We ran TM on Ti5S4Se6 in Cm (Cm order with 50% unlike pairs) (remark: doubtful: it includes the strain energy of another functional's geometry) and found that its energy per atom referenced to the C2/m-ordered phase with 53% unlike pairs is 0.648 meV atom⁻¹.